DFT results

Calculations on an N dangling bond bonded to three Ga, close to the interface of Si3N4 on polar GaN faces (0.8 Å into the GaN from interface 2, the N face, (000-1), of GaN against Si3N4, total charge 0, reaction: N-H + H′2 → N-H′ + HH′) with HSE (remark: one path at one site in one model; an end point may not be fully relaxed; not checked against measurements) yield a final-state energy relative to the isolated neutral passivated site and gas-phase H2 of 0.43 eV.